According to TASK, the oxygen vacancy (V_O) close to the interface of arsenic-terminated GaAs(001) with Al₂O₃ (4.0 Å into amorphous Al₂O₃ from interface 1, the upper As-terminated GaAs(001) face against Al₂O₃, site bonded to 3 Al) (remark: one site in one model; shallow levels aren't counted; a lower structure may be missing) has an equilibrium trap charge state with the Fermi level at Ev of GaAs of 2 e and a lowest-energy charge state with the Fermi level at the GaAs CBM of 0.00 e.